At the r2SCAN with HSE06 band edges level, a missing O atom in palmierite-type strontium phosphate (18h site at (0.16, 0.84, 0.57), under the most favorable growth conditions for the defect) (remark: further charges may be stable) shows an energy of defect formation with the Fermi level at the gap centre of 1.01 eV.
At the r2SCAN with HSE06 band edges level, C on O's site in delafossite AgAlO2 (space group R-3m) (in equilibrium with the phases into which the crystal would decompose) shows an E_f(q = -2, EF = E_VBM) of 14.92 eV.
According to r2SCAN+rVV10 with HSE06 band edges, a Li-for-Zn substitution in tetragonal MgCdZn2Se4 (space group I-42m) (remark: further charges may be stable) has a number of unpaired spins in charge state 0 of 1 and a number of unpaired spins in charge state -1 of 0.00.
According to r2SCAN with HSE06 band edges, Ca vacancy in dolomite CaMg(CO3)2 (space group R-3) has a number of unpaired spins in charge state -1 of 1 and a number of unpaired spins in charge state -2 of 0.00.
According to r2SCAN meta-GGA, the (21-3) surface of triclinic Gd4Zr3O12 (space group P1) (terminated by Gd4Zr3O9 over 3 O, from the bulk band edges) has an E_vac − E_CBM of 1.32 eV.
At the r2SCAN with HSE06 band edges level, a Li-for-Zn substitution in tetragonal Ag2ZnSnS4 (silver zinc tin sulfide) (space group I-4) shows an acceptor ionization energy (0/-) of 0.08 eV and an Ec − ε(0/-) of 1.55 eV.
According to r2SCAN+U+rVV10, monoclinic LiMnI4 (space group P2/m) has a shortest Mn–I bond length of 2.76 Å and a shortest Li–I bond length of 2.89 Å.
At the r2SCAN+rVV10 level, the (001) surface of tetragonal CdGa2SnAs4 (space group I-42m) (terminated by half a layer of Ga over 2 As, from the bulk band edges) shows an E_vac − E_CBM of 4.56 eV.
According to r2SCAN meta-GGA, the (100) surface of CsCl-type CoGa (terminated by half a layer of Ga over Co) has a tensile surface stress τ averaged over in-plane directions of 2.0 N/m.
At the HSE06 hybrid DFT level, a Li-for-Ca substitution in orthorhombic Ca2PdO4 (space group Pbam) (remark: further charges may be stable) shows an acceptor ionization energy (0/-) of 0.43 eV and an Ec − ε(0/-) of 2.01 eV.
At the r2SCAN with HSE06 band edges level, a Ca-for-La substitution in orthorhombic LaMg2NbN4 (space group Pmn21) (under the most favorable growth conditions for the defect) (remark: further charges may be stable) shows an E_f(q = 0, EF = E_VBM) of 2.06 eV and an E_f(q = -1, EF = E_VBM) of 2.46 eV.
At the HSE06 hybrid DFT level, N on O's site next to Zn on Ga's site in β-Ga2O3 (space group C2/m) shows an ε(3+/2+) − Ev of 1.28 eV, an Ec − ε(3+/2+) of 2.90 eV, an acceptor ionization energy (0/-) of 2.19 eV, an Ec − ε(0/-) of 2.00 eV, an ε(-/2-) − Ev of 3.14 eV and an Ec − ε(-/2-) of 1.05 eV.